{"compound": "bare Cu(111)", "system": "Al atom (bonded to 3 H and N, and to 3 Cu of the surface) of intact adsorbed AlH3(NEtMe2), coverage 1.14 per nm²", "method": "PBEsol ΔSCF on r2SCAN+rVV10 geometries", "remark": "not checked against measurements; at best metastable, as a reacted form is lower", "core-level Al 2p3/2 binding-energy shift (relative to Al bonded to 3 H and N in gaseous AlH3(NEtMe2), after adding the adsorbate-free surface's work function) [eV]": -0.23}
{"compound": "hydroxylated monoclinic HfO2(-111), with 2.3 terminal OH and 2.3 bridging OH per nm²", "system": "Al atom (bonded to C and 2 Cl, and to 2 O of the surface) of intact adsorbed AlMeCl2, coverage 0.76 per nm²", "method": "HSE06 ΔSCF on r2SCAN+rVV10 geometries", "remark": "not checked against measurements; a bond of the surface opens", "core-level Al 2p3/2 binding-energy shift (relative to Al bonded to C and 2 Cl in gaseous AlMeCl2) [eV]": -2.53}
{"compound": "a-Al2O3 (7.2 OH/nm²)", "system": "surface Al atom (bonded to 4 O, and to O of the adsorbate; 1.8 Å below the adsorbate-free surface's top heavy atom) beside intact adsorbed Hf(OiPr)4, surface coverage 0.45 nm⁻²", "method": "r2SCAN ΔSCF on r2SCAN+rVV10 geometries", "remark": "its lab check passed, but had no case like this; one small patch, and a learned potential made the glass; the surface is metastable, as it has a lower form", "Al 2p3/2 relative binding energy (substrate line set to zero) [eV]": 0.30, "initial-state contribution to the Al 2p3/2 core-level shift relative to the substrate peak [eV]": 0.29, "final-state contribution to the Al 2p3/2 core-level shift relative to the substrate peak [eV]": 0.01}
{"compound": "adsorbate-free Si(111) (2×2) surface with adatoms and rest atoms", "system": "Al atom (in C2H6Al; bonded to 2 C, and to 2 Si of the surface) of reacted AlMe3 (split into C2H6Al (on Si) and CH3 (on Si)), surface coverage 0.65 nm⁻²", "method": "r2SCAN ΔSCF on r2SCAN+rVV10 geometries", "remark": "not checked against measurements; the real surface's full reconstruction is left out; other products may be lower", "binding-energy shift ΔE_B of the Al 2p3/2 level relative to Al with 3 C neighbors in gaseous Me3Al [eV]": -2.46, "initial-state Al 2p3/2 chemical shift relative to Al bonded to 3 C in gaseous trimethylaluminum (AlMe3) [eV]": 0.27, "final-state (screening) contribution to the Al 2p3/2 core-level shift relative to Al bonded to 3 C in gaseous AlMe3 [eV]": -2.73}
{"compound": "clean MgO(100) surface", "system": "Al atom (bonded to 3 C, and to O of the surface) of intact adsorbed AlEt3, surface coverage 0.71 nm⁻²", "method": "PBEsol ΔSCF on r2SCAN+rVV10 geometries", "remark": "not checked against measurements", "ΔBE(Al 2p3/2) relative to Al bound to 3 C in TEAl vapor [eV]": -2.34}
{"compound": "bare AlN(10-10)", "system": "surface Al atom (bonded to 3 N, and to As of the adsorbate; 0.1 Å below the adsorbate-free surface's top heavy atom) beside intact adsorbed AsH3, coverage 1.08 per nm²", "method": "HSE06 ΔSCF on r2SCAN+rVV10 geometries", "remark": "its lab check passed, but had no case like this; at best metastable, as a reacted form is lower", "Al 2p3/2 relative binding energy (substrate line set to zero) [eV]": 0.49}
{"compound": "a-InGaZnO4 (6.9 OH/nm²)", "system": "Al atom (in C3H7AlO; bonded to O, and to 3 O of the surface) of the adsorbed product of the step O-H* + O-AlMe(OiPr)* → (O)2Al(OiPr)* + CH4 (earlier: AlMe2(OiPr) monomer binds at O-H and loses Me as CH4), surface coverage 0.86 nm⁻²", "method": "PBEsol ΔSCF on r2SCAN+rVV10 geometries", "remark": "not checked against measurements; one small patch, and a learned potential made the glass; the surface is metastable, as it has a lower form; the product may have lower forms", "ΔE_b(Al 2p3/2) relative to the Al site with bonds to O and 2 C in an isolated Me2Al(OiPr) molecule [eV]": -0.58}
{"compound": "pristine β-Ga2O3(010)", "system": "Al atom (in C2H6Al; bonded to 2 C, and to 2 O of the surface) of reacted AlMe3 (split into C2H6Al (on Ga and O) and CH3 (on Ga)), surface coverage 0.73 nm⁻²", "method": "r2SCAN ΔSCF on r2SCAN+rVV10 geometries", "remark": "not checked against measurements; the surface is metastable, as it has a lower form; other products may be lower", "binding-energy shift ΔE_B of the Al 2p3/2 level relative to Al with 3 C neighbors in gaseous Me3Al [eV]": 0.77, "initial-state Al 2p3/2 chemical shift relative to Al bonded to 3 C in gaseous trimethylaluminum (AlMe3) [eV]": 2.06, "final-state (screening) contribution to the Al 2p3/2 core-level shift relative to Al bonded to 3 C in gaseous AlMe3 [eV]": -1.29}